Calculated properties

optB88-vdW//rev-vdW-DF2 predicts that atomic F adsorbed on Si-terminated C54-TiSi2(111) precovered with 13.2 F per nm² (1.36 nm² cell) (remark: the same calculation in rev-vdW-DF2 missed its lab check on clean surfaces; the surface itself rearranges; the layer rearranges into a lower form than its reference; the layer has a lower arrangement that the search missed; the search may have missed a lower arrangement of the layer; may include a further rebuilding of the surface; the layer is metastable) has an adsorption energy (negative if bound) of -5.90 eV.
ωB97X-D3(BJ) gives the gas-phase abstraction Rh(MeCp)(chd) + NH2 → Rh(cyclo[C(CH2)CHCHCHCH])(chd) + NH3 (chd: 1,3-cyclohexadiene) an activation entropy at 298 K and 1 bar (from separated reactants, doublet path) of -148.5 J/(mol K) and a zero-point contribution to the activation enthalpy (from separated reactants, doublet path) of -1.5 kJ/mol.
ωB97M-V//ωB97X-D3(BJ) predicts that the gas-phase dissociation AlMe2(iPr-amd)⁻ → AlMe(iPr-amd) + CH3⁻ (iPr-amd: N,N'-diisopropylacetamidinato) (remark: not checked against measurements; the ion is at best metastable; a dipole-bound anion wouldn't show in this basis) has a dissociation energy at 0 K of 3.11 eV.
rev-vdW-DF2 gives a 4-layer MoSe$_{2}$ slab with the stacking sequence AbA BcB CbC BcB (stacking notation starts at the bottom, capitals mark anions) (remark: not checked against measurements; sensitive to the choice of valence shells) an interlayer binding energy (per interface) of 22.86 meV/Å².
ωB97X-D3(BJ) predicts that an intermediate of the gas-phase ligand exchange Ir(EtCp)(CO)2 + AlCl3 → IrCl(CO)2 + Al(EtCp)Cl2 (singlet, with both the old and the new bonds) has an entropy at 298 K and 1 bar relative to the separated reactants of -179.0 J/(mol K) and a total Hirshfeld charge on the first reactant's atoms of 0.18 e.
HSE06 on r²SCAN+rVV10 geometries gives the tetragonal (P42/nmc) phase of Hf$_{0.5}$Zr$_{0.5}$O$_{2}$ doped with La on 12.5% of cation sites, with 3.12% of the O sites vacant for charge compensation (film constrained in plane to the (111) net of the polar phase, biaxially strained by 0%, own lowest-energy orientation, alloy modeled by one Hf$_{14}$Zr$_{14}$La$_{4}$O$_{62}$ SQS) (remark: not checked against measurements; the tetragonal cell is distorted, and is tetragonal only on average) a highest filled level relative to the polar Pca21 film's (aligned at the anions) of -0.04 eV and a lowest empty level relative to the polar Pca21 film's (aligned at the anions) of 0.16 eV.
rev-vdW-DF2 gives Rh(hfac)(CO)2 adsorbed on Rh(111) precovered with 0.6 hfac per nm² (1.57 nm² cell, hfac: hexafluoroacetylacetonate) a shortest bond from adsorbate Rh to surface Rh of 2.49 Å, a shortest bond from adsorbate C to surface Rh of 1.97 Å, a shortest bond from adsorbate O to surface Rh of 2.31 Å, a longest Rh-C bond length within the adsorbate of 2.04 Å, a longest C-O bond length within the adsorbate of 1.35 Å and a longest Rh-O bond length within the adsorbate of 2.13 Å.
LAK on r²SCAN geometries predicts that a Zn atom (bonded to 4 O at 1.98 to 2.07 Å) in a-InZnO (In:Zn = 1:5) (no defects, quench #5) (remark: such values missed their lab check; a learned potential made the glass) has a quadrupole coupling C_Q of ⁶⁷Zn of 20.2 MHz.
LC-ωPBE-D3(BJ)/SMD//B3LYP-D4 gives Ge–O bond cleavage in Ge(SiH$_{3}$)$_{3}$-OH (a cluster model of SiGe) by HF together with H$_{3}$O⁺ in aqueous solution (direct reaction with 1 molar preassociated etchant, no adduct formed, 3 added explicit waters, not the lowest path identified) (remark: this method missed its lab check; rough, as a constrained structure stands in for a saddle) a Gibbs energy barrier at 25 °C (largest rise from the reactants or any minimum reached first) of 36.8 kJ/mol.
r2SCAN meta-GGA gives an O atom (bonded to 2 In and 2 Zn; 3.95 Å from the defect) at an O vacancy (charge +2; the missing O was bonded to 1 In and 3 Zn; nearest metals Zn at 1.6 Å, Zn at 2.2 Å, Zn at 2.2 Å, In at 3.2 Å and In at 3.3 Å) in a-InZnO (In:Zn = 1:2) (remark: such values missed their lab check; a learned potential made the glass; includes a lasting rearrangement of the glass) a quadrupole coupling C_Q of ¹⁷O of -1.71 MHz and a field-gradient asymmetry η of 0.12.
optB88-vdW//rev-vdW-DF2 gives IrCl3 on Si-terminated IrSi(011) (cell axes b < a < c) pre-covered with 8.3 I/nm² (simulation cell of 1.57 nm² in the surface plane) (remark: the same calculation in rev-vdW-DF2 missed its lab check on clean surfaces; the layer rearranges into a higher form than its reference, and a lower one may exist; it may split as it lands) an adsorption energy (negative if bound) of -2.31 eV.
r2SCAN meta-GGA predicts that an ordered alloy with Ge on 1 of 16 W sites in W (Im-3m) (neutral W15Ge cell of symmetry Pm-3m, in tension along [100], other stresses relaxed) has a true tensile stress (at 1% tensile strain) of 3.70 GPa, a true tensile stress (at 2.5% tensile strain) of 8.78 GPa, a true tensile stress (at 5% tensile strain) of 15.8 GPa, a true tensile stress (at 7.5% tensile strain) of 21.1 GPa, a true tensile stress (at 10% tensile strain) of 23.8 GPa and a true tensile stress (at 12.5% tensile strain) of 25.3 GPa.
HSE06 hybrid DFT predicts that an N vacancy with added 2 H near the interface of Si3N4 on the polar faces of Al0.25Ga0.75N (1.4 Å into the Al0.25Ga0.75N from interface 1, the metal face, (0001), of Al0.25Ga0.75N against Si3N4) (remark: one site in one model; a metastable level; its depth differs with its charge; this method missed its lab check) has a transition level above valence band of Al0.25Ga0.75N (+1/0) of 3.69 eV and a transition level above valence band of Al0.25Ga0.75N (0/-1) of 3.39 eV.
r²SCAN-D4/SMD//B3LYP-D4 gives the aqueous cleavage of the Si-N bond of Si(SiH3)3-NHSiH3 (a cluster model of silicon-rich nitride) by HF with H3O⁺ (microsolvated by 3 additional H2O, c(preassociated etchant) = 1 mol/L, associative path) (remark: this method missed its lab check; the change with temperature is unreliable; ωB97M-V's Si-N barriers are far below those from measured etch rates) a log10 of the Eyring rate per bond in s⁻¹ (80 °C, 1 mol/L of preassociated etchant) of 7.7.
r²SCAN+rVV10//rev-vdW-DF2 predicts that *AlH$_{2}$Cl → *AlHCl + *H on NiAl(100) (Al-terminated) (remark: the same calculation in rev-vdW-DF2 missed its lab check) has an activation barrier from the adsorbed reactant of 0.49 eV and an energy of the transition state relative to the gas-phase reactant of -2.49 eV.
r²SCAN on HSE06 geometries gives substitutional C on the B site next to an interstitial H atom in h-BN (at the measured lattice, charge +1, spin 1/2, about C3v symmetry, nucleus: B with 3 N at 1.44 to 1.46 Å, 4.59 Å from the atom with the most spin, mean of 3 alike) (remark: this charge is never the stable one; in a test radical the isotropic part was over 25% off the all-electron value) an isotropic ¹¹B hyperfine coupling a of -1.75 MHz and an axial ¹¹B hyperfine coupling b (A∥ = a + 2b) of 0.35 MHz.
r²SCAN + transition-state theory with a kT/h prefactor predicts that an O vacancy near the SiO$_{2}$/polar-Al$_{0.25}$Ga$_{0.75}$N interfaces (1.4 Å into the amorphous SiO2 from interface 1, the metal face, (0001), of Al0.25Ga0.75N against SiO2, total charge +1, reaction: H in the O vacancy → the vacancy + H on a nearby anion) (remark: one path at one site in one model; not checked against measurements) has a log10 of the zero-point-corrected forward rate per second (at 125 °C) of -22.7 and a log10 of the zero-point-corrected forward rate per second (at 400 °C) of -7.9.
r2SCAN meta-GGA gives B on Al's site next to a vacancy of N in wurtzite AlN (P63mc) (net spin 0 μB at charge +3 and 1 μB at charge +2) (remark: such barriers missed their lab check, and real ones can be far lower) a Marcus capture barrier (electron capture at charge +3) of 1.73 eV, a classical capture barrier from the configuration-coordinate curves (hole capture at charge +2) of 0.07 eV and a Marcus capture barrier (hole capture at charge +2) of 0.06 eV.
HSE06-D3(BJ)//r²SCAN+rVV10 predicts that the reaction In* + F* + iPrOH(g) → In(OiPr)* + HF(g) at a top In atom (originally bonded to 6 F) on InF$_{3}$ (01$\bar{1}$2) (lateral cell area of 1.17 nm²) (remark: not checked against measurements) has a reaction energy of the ligand's uptake of -0.13 eV.
rev-vdW-DF2 predicts that adsorbed SiH$_{3}$Cl on the silicon-terminated (110) surface of Mo$_{3}$Si already bearing 3.7 N(CH$_{3}$)$_{2}$ per square nanometer (simulation cell of 1.35 nm² in the surface plane) (remark: this method missed its lab check on clean surfaces; an adsorbed state may be short-lived; the search may have missed a lower arrangement of the layer) has an adsorption energy (negative if bound) of -1.25 eV and a change in adsorption energy from the clean surface (positive if weaker) of 0.32 eV.
ωB97M-V//r²SCAN+rVV10 with a CCSD(T) cluster correction gives the etch step (*O)3Si(OH) + HF(g) + HF(g) → (*O)3SiF + HF(g) + H2O(g) (HF replacing OH, with a second HF as the proton's relay) on silanol-terminated alpha-cristobalite SiO$_{2}$ (101) surface, 4.9 OH nm⁻², all single silanols (lateral cell area of 1.63 nm²) (remark: r2SCAN+rVV10 missed its lab check on barriers) an activation barrier (from the adsorbed state) of 1.17 eV.
B3LYP-D4/C-PCM gives the solute Sn(OH)F$_{2}$-OSn(OH)$_{3}$ in liquid H2O (unreacted, with the bond to be attacked shown as a dash) a Sn-O distance (bond to the leaving group) of 1.950 Å.
PBEsol on HSE06 geometries gives substitutional Si on the Hf site next to substitutional Sr on the Hf site in monoclinic HfO$_{2}$ (charge -1, spin 1/2, about C1 symmetry, nucleus: O with 1 O at 2.08 Å and 3 Hf at 2.10 to 2.16 Å, with the most spin) (remark: this charge is never the stable one) an isotropic ¹⁷O hyperfine coupling a of -55.5 MHz, an axial ¹⁷O hyperfine coupling b (A∥ = a + 2b) of -73.1 MHz, a quadrupole coupling eQVzz/h of ¹⁷O of -5.84 MHz and a net spin on the atom (in its Voronoi cell) of 0.457 electrons.
TASK predicts that the V_GaH_3 complex near the Al$_{2}$O$_{3}$/GaN(0001) interface (interface 1 (Al$_{2}$O$_{3}$ on Ga-polar GaN(0001)), 3.4 Å into the GaN) (remark: one site in one model; shallow levels aren't counted; includes a wider rearrangement of the stack) has a stable charge across the gap of GaN of 0.00 e.